Relaxed structures from a DFT study of atomic H adsorbed on Ru/Si-terminated CsCl-type RuSi(110) precovered with 15.4 F per nm²

They can include metastable forms and reference structures, such as a clean host or a free molecule. Learned potentials proposed many of the starting structures, and made any amorphous part.

A slab (F15HRu32Si32), relaxed in rev-vdW-DF2 with the first 32 atoms held:
80
Lattice="10.1525 0 0 -3.3842 9.5719 0 0 0 22.5" pbc="T T F"
Ru 0.846 1.196 6
Si 3.384 1.196 6
Ru 5.922 1.196 6
Si 8.46 1.196 6
Si 0 3.59 6
Ru 2.538 3.59 6
Si 5.076 3.59 6
Ru 7.614 3.59 6
Ru -0.846 5.982 6
Si 1.692 5.982 6
Ru 4.23 5.982 6
Si 6.768 5.982 6
Si -1.692 8.375 6
Ru 0.846 8.375 6
Si 3.384 8.375 6
Ru 5.922 8.375 6
Si 0 0 8.072
Ru 2.538 0 8.072
Si 5.076 0 8.072
Ru 7.614 0 8.072
Ru -0.846 2.393 8.072
Si 1.692 2.393 8.072
Ru 4.23 2.393 8.072
Si 6.768 2.393 8.072
Si -1.692 4.786 8.072
Ru 0.846 4.786 8.072
Si 3.384 4.786 8.072
Ru 5.922 4.786 8.072
Ru -2.538 7.179 8.072
Si 0 7.179 8.072
Ru 2.538 7.179 8.072
Si 5.076 7.179 8.072
Ru 5.916 1.208 10.05
Ru 2.562 3.611 10.043
Ru 7.608 3.619 9.957
Ru 5.908 8.337 10.041
Ru 0.828 8.35 10.035
Ru 0.857 1.219 10.135
Si 5.052 3.538 10.148
Si 0.008 3.617 10.15
Ru -0.87 6.007 10.052
Ru 4.227 5.963 10.092
Si -1.786 8.346 10.07
Si 3.338 8.371 10.144
Si 3.365 1.102 10.232
Si 8.487 1.285 10.156
Si 1.748 5.96 10.187
Si 6.794 5.967 10.36
Ru 4.379 9.503 11.884
Ru 9.101 2.692 12.003
Ru 4.074 2.287 12.077
Ru 6.003 4.531 12.102
Ru 0.751 4.871 12.078
Si 0.113 7.13 12.059
Ru 2.568 7.284 12.121
Si 6.595 2.181 12.222
Si 3.477 4.785 12.223
Ru -0.989 9.26 12.178
Si 1.018 1.522 12.727
Ru -2.095 6.209 12.732
H 1.673 6.094 13.025
F 5.941 8.798 13.237
F 2.077 2.658 13.327
Si -2.623 8.341 13.591
F 6.789 1.514 13.73
F 3.344 4.804 13.855
F 1.92 8.77 13.865
F -0.056 1.648 13.985
Si 0.442 9.527 14.032
F 4.309 1.513 14.28
F 5.848 4.335 14.404
F 0.523 4.501 14.369
F 5.056 6.742 14.425
Si 6.416 5.88 14.499
Si -0.949 5.23 14.59
F -2.683 8.633 15.16
F 8.465 3.982 15.274
F 0.046 9.087 15.505
F -0.54 6.287 15.709
F 6.82 6.011 16.033

A slab (F15HRu32Si32), relaxed in rev-vdW-DF2 with the first 32 atoms held:
80
Lattice="10.1525 0 0 -3.3842 9.5719 0 0 0 22.5" pbc="T T F"
Ru 0.846 1.196 6
Si 3.384 1.196 6
Ru 5.922 1.196 6
Si 8.46 1.196 6
Si 0 3.59 6
Ru 2.538 3.59 6
Si 5.076 3.59 6
Ru 7.614 3.59 6
Ru -0.846 5.982 6
Si 1.692 5.982 6
Ru 4.23 5.982 6
Si 6.768 5.982 6
Si -1.692 8.375 6
Ru 0.846 8.375 6
Si 3.384 8.375 6
Ru 5.922 8.375 6
Si 0 0 8.072
Ru 2.538 0 8.072
Si 5.076 0 8.072
Ru 7.614 0 8.072
Ru -0.846 2.393 8.072
Si 1.692 2.393 8.072
Ru 4.23 2.393 8.072
Si 6.768 2.393 8.072
Si -1.692 4.786 8.072
Ru 0.846 4.786 8.072
Si 3.384 4.786 8.072
Ru 5.922 4.786 8.072
Ru -2.538 7.179 8.072
Si 0 7.179 8.072
Ru 2.538 7.179 8.072
Si 5.076 7.179 8.072
Ru 5.918 1.211 10.022
Ru -0.876 5.989 10.008
Ru 4.241 5.971 9.992
Si 8.474 1.09 10.124
Ru 0.822 1.229 10.078
Ru 2.513 3.542 10.104
Ru 7.575 3.561 10.058
Si 1.72 5.896 10.116
Ru 0.836 8.338 10.076
Ru 5.93 8.31 10.076
Si 3.301 8.361 10.131
Si 3.486 1.148 10.192
Si -0.141 3.572 10.245
Si 5.034 3.631 10.158
Si 6.816 5.932 10.216
Si -1.736 8.465 10.181
Ru 2.656 6.98 11.944
Ru 4.064 9.533 11.947
Ru 9.179 2.132 12.033
Ru 0.705 4.849 11.986
Ru 2.518 0.001 12.147
Si 2.032 2.252 12.134
Ru -2.438 7.233 12.148
Si 0.029 7.187 12.102
Ru 4.374 2.437 12.234
Ru 5.923 4.849 12.154
Si 5.123 7.238 12.197
Si 6.792 2.587 12.286
F 1.116 3.021 13.337
F -0.893 4.63 13.612
F 2.715 5.173 13.614
Si 7.757 5.344 13.563
H -1.67 6.973 13.593
F 0.743 7.237 13.626
F 9.699 0.692 13.744
F 7.608 2.486 13.788
F 5.18 7.78 13.765
F 2.713 9.51 13.802
Si 3.789 3.931 13.949
Si 1.085 0.158 14.088
Si 4.887 1.055 14.067
F 5.027 4.911 14.396
F 3.747 0.02 14.582
F -2.559 8.439 15.003
F 7.47 5.335 15.127
F 1.5 1.244 15.184
F 3.193 3.458 15.347
F 5.408 1.723 15.42

A slab (F15HRu32Si32), relaxed in rev-vdW-DF2 with the first 32 atoms held:
80
Lattice="10.1525 0 0 -3.3842 9.5719 0 0 0 22.5" pbc="T T F"
Ru 0.846 1.196 6
Si 3.384 1.196 6
Ru 5.922 1.196 6
Si 8.46 1.196 6
Si 0 3.59 6
Ru 2.538 3.59 6
Si 5.076 3.59 6
Ru 7.614 3.59 6
Ru -0.846 5.982 6
Si 1.692 5.982 6
Ru 4.23 5.982 6
Si 6.768 5.982 6
Si -1.692 8.375 6
Ru 0.846 8.375 6
Si 3.384 8.375 6
Ru 5.922 8.375 6
Si 0 0 8.072
Ru 2.538 0 8.072
Si 5.076 0 8.072
Ru 7.614 0 8.072
Ru -0.846 2.393 8.072
Si 1.692 2.393 8.072
Ru 4.23 2.393 8.072
Si 6.768 2.393 8.072
Si -1.692 4.786 8.072
Ru 0.846 4.786 8.072
Si 3.384 4.786 8.072
Ru 5.922 4.786 8.072
Ru -2.538 7.179 8.072
Si 0 7.179 8.072
Ru 2.538 7.179 8.072
Si 5.076 7.179 8.072
Ru 0.881 1.199 10.021
Ru 2.521 3.558 10.019
Ru 7.612 3.601 10.019
Ru 4.217 5.974 9.999
Ru 5.925 8.35 10.043
Ru 0.856 8.366 10.03
Si 3.465 1.187 10.139
Ru 5.93 1.241 10.065
Si 8.525 1.168 10.125
Si 1.728 5.931 10.138
Ru -0.844 6.042 10.054
Si -0.081 3.636 10.183
Si 4.997 3.635 10.244
Si -1.765 8.388 10.232
Si 6.765 5.986 10.26
Si 3.362 8.394 10.268
Ru 7.632 0.139 12.008
Si 1.653 2.385 12.044
Ru 9.258 2.386 12.033
Ru 0.889 4.756 12.016
Ru 2.481 7.075 12.014
Ru 2.63 0.051 12.146
Si 6.634 2.409 12.126
Ru 6.032 4.701 12.125
Ru 4.094 2.486 12.174
Ru -2.411 7.083 12.336
Si 0.055 7.324 12.261
Si -1.677 4.757 13.019
F 4.488 6.23 13.15
F 7.013 1.828 13.668
Si 5.829 7.116 13.683
F 2.269 9.03 13.673
Si -2.373 9.224 13.698
F -0.176 0.814 13.798
H -1.874 6.756 13.825
F 0.599 7.095 13.842
F 4.92 8.502 13.82
F 2.364 5.069 13.892
Si 4.136 0.074 13.973
Si 3.31 3.726 14.073
F -0.418 4.772 14.106
F 7.35 4.34 14.185
F 4.636 1.616 14.332
F 2.317 2.832 14.974
F 4.443 4.236 15.073
F 5.912 6.671 15.202
F -2.271 8.91 15.261
F 0.452 9.152 15.455

A slab (F15HRu32Si32), relaxed in rev-vdW-DF2 with the first 32 atoms held:
80
Lattice="10.1525 0 0 -3.3842 9.5719 0 0 0 22.5" pbc="T T F"
Ru 0.846 1.196 6
Si 3.384 1.196 6
Ru 5.922 1.196 6
Si 8.46 1.196 6
Si 0 3.59 6
Ru 2.538 3.59 6
Si 5.076 3.59 6
Ru 7.614 3.59 6
Ru -0.846 5.982 6
Si 1.692 5.982 6
Ru 4.23 5.982 6
Si 6.768 5.982 6
Si -1.692 8.375 6
Ru 0.846 8.375 6
Si 3.384 8.375 6
Ru 5.922 8.375 6
Si 0 0 8.072
Ru 2.538 0 8.072
Si 5.076 0 8.072
Ru 7.614 0 8.072
Ru -0.846 2.393 8.072
Si 1.692 2.393 8.072
Ru 4.23 2.393 8.072
Si 6.768 2.393 8.072
Si -1.692 4.786 8.072
Ru 0.846 4.786 8.072
Si 3.384 4.786 8.072
Ru 5.922 4.786 8.072
Ru -2.538 7.179 8.072
Si 0 7.179 8.072
Ru 2.538 7.179 8.072
Si 5.076 7.179 8.072
Ru 7.604 3.604 10.008
Ru 4.245 6.014 10.046
Ru 5.95 8.329 10.042
Ru 0.834 8.375 10.018
Ru 0.871 1.222 10.107
Ru 5.956 1.221 10.09
Si 8.552 1.188 10.131
Ru 2.483 3.587 10.067
Si 4.985 3.622 10.105
Ru -0.83 6.029 10.057
Si 1.792 6.004 10.121
Si 3.383 8.476 10.123
Si 3.455 1.104 10.176
Si 6.812 5.921 10.229
Si -1.77 8.392 10.197
Si -0.036 3.722 10.254
Ru 2.545 7.372 11.94
Ru 9.208 2.497 12.006
Ru 1.063 4.987 12.026
Ru 4.429 9.554 11.962
Si 1.95 2.106 12.136
Ru 4.228 2.467 12.071
Ru 5.848 4.665 12.104
Si 6.768 2.411 12.155
Ru 7.604 7.04 12.177
Si -0.052 7.146 12.224
Si 5.071 7.099 12.162
Ru -0.813 9.417 12.236
F 0.93 2.747 13.334
H -1.605 6.276 13.309
F 9.571 0.408 13.568
F 6.91 1.554 13.605
F 2.664 5.025 13.681
Si 7.492 5.001 13.671
F 0.359 6.363 13.723
F -1.382 3.935 13.764
F 4.657 7.07 13.768
F 2.095 8.624 13.829
Si 3.652 3.728 14.029
Si -2.422 9.434 13.953
Si 0.627 9.369 14.114
F 7.261 7.971 14.499
F 4.557 1.175 14.746
F 4.844 4.439 14.839
F 2.79 3.058 15.19
F 7.323 5.299 15.22
F 1.192 0.69 15.295
F 0.125 8.56 15.4

A slab (F15HRu32Si32), relaxed in rev-vdW-DF2 with the first 32 atoms held:
80
Lattice="10.1525 0 0 -3.3842 9.5719 0 0 0 22.5" pbc="T T F"
Ru 0.846 1.196 6
Si 3.384 1.196 6
Ru 5.922 1.196 6
Si 8.46 1.196 6
Si 0 3.59 6
Ru 2.538 3.59 6
Si 5.076 3.59 6
Ru 7.614 3.59 6
Ru -0.846 5.982 6
Si 1.692 5.982 6
Ru 4.23 5.982 6
Si 6.768 5.982 6
Si -1.692 8.375 6
Ru 0.846 8.375 6
Si 3.384 8.375 6
Ru 5.922 8.375 6
Si 0 0 8.072
Ru 2.538 0 8.072
Si 5.076 0 8.072
Ru 7.614 0 8.072
Ru -0.846 2.393 8.072
Si 1.692 2.393 8.072
Ru 4.23 2.393 8.072
Si 6.768 2.393 8.072
Si -1.692 4.786 8.072
Ru 0.846 4.786 8.072
Si 3.384 4.786 8.072
Ru 5.922 4.786 8.072
Ru -2.538 7.179 8.072
Si 0 7.179 8.072
Ru 2.538 7.179 8.072
Si 5.076 7.179 8.072
Ru 7.579 3.586 9.945
Ru 2.542 3.601 10.025
Ru -0.821 6.016 10.013
Ru 0.838 8.376 10.033
Ru 0.856 1.249 10.096
Ru 5.924 1.232 10.071
Si 8.537 1.23 10.103
Si 0.006 3.674 10.12
Ru 4.257 5.995 10.097
Ru 5.933 8.326 10.104
Si 3.432 1.168 10.18
Si 5.009 3.627 10.235
Si 6.868 5.915 10.173
Si 1.789 6.016 10.226
Si -1.74 8.391 10.208
Si 3.389 8.535 10.189
Ru 7.871 0.165 12.003
Ru 9.045 2.759 11.958
Ru 0.878 4.777 11.998
Ru 2.628 7.401 11.996
Ru 6.159 4.597 12.129
Si 5.341 6.913 12.062
Ru 4.111 2.466 12.181
Ru -2.389 7.005 12.162
Ru -0.845 9.509 12.196
Si 1.681 2.183 12.293
Si 6.593 2.219 12.271
Si 0.138 7.251 12.283
H -1.437 6.329 13.318
Si 8.319 4.67 13.386
F 4.624 7.332 13.504
F 9.517 0.145 13.583
F 2.678 5.347 13.58
F 0.8 2.415 13.697
F 2.161 8.904 13.748
F 6.945 1.508 13.756
Si 3.684 4.066 13.858
F 0.53 7.028 13.903
Si -2.438 9.31 13.942
F -0.262 4.703 13.996
Si 0.646 9.535 14.027
F 4.505 1.512 14.348
F 5.045 4.827 14.343
F 7.364 7.767 14.416
F 7.627 4.501 14.826
F 3.064 3.531 15.223
F 1.118 0.435 15.363
F 0.327 9.054 15.509

A slab (F15Ru32Si32), relaxed in rev-vdW-DF2 with the first 32 atoms held:
79
Lattice="10.1525 0 0 -3.3842 9.5719 0 0 0 22.5" pbc="T T F"
Ru 0.846 1.196 6
Si 3.384 1.196 6
Ru 5.922 1.196 6
Si 8.46 1.196 6
Si 0 3.59 6
Ru 2.538 3.59 6
Si 5.076 3.59 6
Ru 7.614 3.59 6
Ru -0.846 5.982 6
Si 1.692 5.982 6
Ru 4.23 5.982 6
Si 6.768 5.982 6
Si -1.692 8.375 6
Ru 0.846 8.375 6
Si 3.384 8.375 6
Ru 5.922 8.375 6
Si 0 0 8.072
Ru 2.538 0 8.072
Si 5.076 0 8.072
Ru 7.614 0 8.072
Ru -0.846 2.393 8.072
Si 1.692 2.393 8.072
Ru 4.23 2.393 8.072
Si 6.768 2.393 8.072
Si -1.692 4.786 8.072
Ru 0.846 4.786 8.072
Si 3.384 4.786 8.072
Ru 5.922 4.786 8.072
Ru -2.538 7.179 8.072
Si 0 7.179 8.072
Ru 2.538 7.179 8.072
Si 5.076 7.179 8.072
Ru 5.919 1.207 10.016
Ru -0.874 5.998 10.013
Ru 4.251 5.977 9.998
Ru 5.885 8.337 10.048
Si 8.47 1.101 10.129
Ru 0.827 1.231 10.059
Ru 2.523 3.541 10.104
Ru 7.572 3.57 10.054
Si 1.714 5.896 10.124
Ru 0.843 8.328 10.096
Si -1.764 8.413 10.14
Si 3.296 8.35 10.14
Si 3.49 1.155 10.161
Si -0.132 3.574 10.226
Si 5.04 3.635 10.166
Si 6.828 5.959 10.256
Ru 9.206 2.162 12.01
Ru 0.726 4.817 11.98
Ru 2.655 6.962 11.954
Ru 4.06 9.531 11.95
Si 2.038 2.237 12.146
Ru -0.897 9.544 12.063
Ru 4.383 2.407 12.229
Ru 5.918 4.823 12.166
Si 0.002 7.16 12.181
Ru -2.45 7.25 12.152
Si 6.807 2.555 12.279
Si 5.156 7.239 12.254
F 1.156 2.936 13.411
Si 7.83 5.354 13.5
F -0.852 4.582 13.617
F 2.76 5.148 13.614
F 9.674 0.636 13.682
F 0.784 7.253 13.664
F 7.624 2.492 13.779
F 4.978 7.649 13.846
F 2.727 9.502 13.823
Si 1.06 0.063 13.952
Si 3.81 3.887 13.953
Si 4.906 1.05 14.098
F 5.072 4.828 14.416
F -2.661 8.134 14.493
F 3.796 0.064 14.717
F 7.548 5.445 15.065
F 1.39 0.867 15.284
F 3.182 3.398 15.332
F 5.49 1.792 15.389
